{"compound": "NbVPt₆", "space_group": "P4/mmm", "method": "r²SCAN", "color coordinate L*": 82, "CIE 1976 a* coordinate": 1, "b* (CIELAB color)": -3, "C* value in CIELAB color space": 3}
{"compound": "Ca7Al10", "space_group": "R-3m", "method": "r²SCAN", "color coordinate L*": 80, "CIE 1976 a* coordinate": -1, "b* (CIELAB color)": 1, "C* value in CIELAB color space": 2}
{"compound": "Sr₂AgGaN", "space_group": "P2₁/m", "method": "r²SCAN", "color coordinate L*": 68, "CIE 1976 a* coordinate": 7, "b* (CIELAB color)": 8, "C* value in CIELAB color space": 11}
{"compound": "W₄Mo₅", "space_group": "I4/mmm", "method": "r²SCAN", "color coordinate L*": 80, "CIE 1976 a* coordinate": 1, "b* (CIELAB color)": 0.00, "C* value in CIELAB color space": 1}
{"compound": "ScHfAg₂Sn₂", "space_group": "P3m1", "method": "r²SCAN", "color coordinate L*": 76, "CIE 1976 a* coordinate": 2, "b* (CIELAB color)": 2, "C* value in CIELAB color space": 3}
{"compound": "TiNb₁₀", "space_group": "C2/m", "method": "r²SCAN", "color coordinate L*": 78, "CIE 1976 a* coordinate": 2, "b* (CIELAB color)": -2, "C* value in CIELAB color space": 3}
{"compound": "LaCu2Sb2O4S2", "space_group": "I4/mmm", "method": "r2SCAN+rVV10", "color coordinate L*": 57, "CIE 1976 a* coordinate": 1, "b* (CIELAB color)": 3, "C* value in CIELAB color space": 3}
{"compound": "Pd₈Ge", "space_group": "I4/mmm", "method": "r²SCAN", "color coordinate L*": 85, "CIE 1976 a* coordinate": 0.00, "b* (CIELAB color)": 5, "C* value in CIELAB color space": 5}
{"compound": "Ta₄CS₅", "space_group": "C2/m", "method": "r²SCAN", "color coordinate L*": 74, "CIE 1976 a* coordinate": -1, "b* (CIELAB color)": 2, "C* value in CIELAB color space": 2}
{"compound": "HfNb₃C₄", "space_group": "Cmmm", "method": "r²SCAN", "color coordinate L*": 67, "CIE 1976 a* coordinate": 6, "b* (CIELAB color)": 4, "C* value in CIELAB color space": 7}
{"compound": "NbRh₃Al₂", "space_group": "P4/mmm", "method": "r²SCAN", "color coordinate L*": 79, "CIE 1976 a* coordinate": -4, "b* (CIELAB color)": 5, "C* value in CIELAB color space": 7}
{"compound": "Sc₄In₃Ge", "space_group": "Pmm2", "method": "r²SCAN", "color coordinate L*": 73, "CIE 1976 a* coordinate": -1, "b* (CIELAB color)": 4, "C* value in CIELAB color space": 5}
{"compound": "Ti₂Ni₃Zn", "space_group": "P4/mmm", "method": "r²SCAN", "color coordinate L*": 73, "CIE 1976 a* coordinate": -1, "b* (CIELAB color)": -4, "C* value in CIELAB color space": 4}
{"compound": "Y₃Al₅", "space_group": "Cmcm", "method": "r²SCAN", "color coordinate L*": 75, "CIE 1976 a* coordinate": 1, "b* (CIELAB color)": 1, "C* value in CIELAB color space": 2}
{"compound": "La2CoGaSn", "space_group": "P4/mmm", "method": "r²SCAN", "color coordinate L*": 76, "CIE 1976 a* coordinate": 1, "b* (CIELAB color)": -4, "C* value in CIELAB color space": 4}
{"compound": "Mg2Zn6Ga", "space_group": "P-3m1", "method": "r²SCAN", "color coordinate L*": 92, "CIE 1976 a* coordinate": -1, "b* (CIELAB color)": -1, "C* value in CIELAB color space": 1}